m-HfO2, point defect As_O, 4-fold Hf-coordinated O site, mean distance 2.20 Å, total magnetic moment 1 μB for q = +4 and 0 μB for q = +3 / HSE06 + one-dimensional multiphonon theory (remark: it has rearranged away from the named sites; one charge is never the lowest (negative U); an unsure charge correction; the host also self-traps holes; the repulsion is overstated; depends on where the coupling is taken; such values missed their lab check badly, and real capture can be far faster) / σ_p(T = 300 K) for direct multiphonon capture of a hole at a defect of charge +3: 1.5e-23 cm² / σ_p(T = 450 K) for direct multiphonon capture of a hole at a defect of charge +3: 2.6e-22 cm² / direct multiphonon hole capture coefficient at room temperature for the defect in charge state +3: 9.8e-17 cm³/s / E_a of the hole-capture cross-section σ_p(T) around 300 K (initial charge state q = +3): 0.19 eV